Simulation summary

Si3Ge in the P-4m2 structure with 6.25% substitution of Ge by Cd (7.5×10²⁰ cm⁻³), ordered alloy, neutral dopants in a periodic supercell, undoped r2SCAN lattice parameters, without SOC; HSE06 on r2SCAN geometries (remark: not checked against measurements; its carriers are neither clearly free nor bound); shift of the conduction band edge on doping (aligned at the host's cores): 0.093 eV; spectral weight kept by the conduction band edge: 95 %; share of the conduction band edge on Cd: 2.7 %
4H-SiC:Mg (P63mc, 1.56% of Si sites, [Mg] = 7.6×10²⁰ cm⁻³), neutral impurity under periodic boundary conditions, cubic-like (k) site surrounded by 4 C, site-symmetry group 3m, cell held at the undoped r2SCAN lattice, without spin-orbit coupling; TASK on r2SCAN geometries (remark: not checked against measurements; another form is close in energy, and other methods may prefer it); shift of the conduction band edge on doping (aligned at the host's cores): 0.042 eV; spectral weight kept by the conduction band edge: 99 %; share of the conduction band edge on Mg: 0.2 %; spin splitting of the conduction band edge (minority minus majority): 0.003 eV